GGA-PBE predicts that AuCuSn8 in C222 (remark: doubtful: the k-mesh, or the interpolation on it, may be too coarse) has an a-axis lattice constant of 6.653 Å, a unit-cell parameter c of 6.532 Å, a mass per unit volume of 7.889 g cm⁻³, an average nearest-neighbor distance of 2.822 Å, a shortest bond length from Sn to its first coordination sphere of 2.804 Å and a longest Sn bond length in the first coordination shell of 3.125 Å. PBE+U predicts that K₂In₂Fe₂O₇ in P3̄1m has an a-axis lattice constant of 5.538 Å and a unit-cell parameter c of 7.059 Å. r²SCAN predicts that MoW₂N₃ in I4/mmm has an a-axis lattice constant of 2.897 Å, a unit-cell parameter c of 14.69 Å, a mass per unit volume of 13.62 g cm⁻³, an average nearest-neighbor distance of 2.122 Å, a shortest bond length from W to its first coordination sphere of 2.159 Å and a longest W bond length in the first coordination shell of 2.242 Å. r²SCAN gives AgCu2Al in R3m (at 3 GPa) an a-axis lattice constant of 4.221 Å, a unit-cell parameter c of 20.79 Å, a mass per unit volume of 8.137 g cm⁻³, an average nearest-neighbor distance of 2.519 Å, a shortest bond length from Cu to its first coordination sphere of 2.417 Å and a longest Cu bond length in the first coordination shell of 3.102 Å. GGA-PBE gives V2MnNi3Ga2 in Pn-3m an a-axis lattice constant of 5.787 Å. GGA-PBE predicts that InAlO3 in C2/m has an a-axis lattice constant of 11.34 Å, a b-axis length of 3.093 Å, a unit-cell parameter c of 6.644 Å, a mass per unit volume of 5.593 g cm⁻³, an average nearest-neighbor distance of 1.947 Å and a β (conventional cell) of 104.7 °. GGA-PBE predicts that WRuIr₂O₈ in Cmmm has an a-axis lattice constant of 6.503 Å, a b-axis length of 6.642 Å, a unit-cell parameter c of 6.189 Å, a mass per unit volume of 9.906 g cm⁻³, an average nearest-neighbor distance of 1.964 Å and a shortest bond length from Ir to its first coordination sphere of 2.007 Å. GGA-PBEsol gives HfZrTi2Si4 in Pmmm an a-axis lattice constant of 3.737 Å, a b-axis length of 4.443 Å, a unit-cell parameter c of 7.600 Å, a mass per unit volume of 6.287 g cm⁻³ and an average nearest-neighbor distance of 2.629 Å.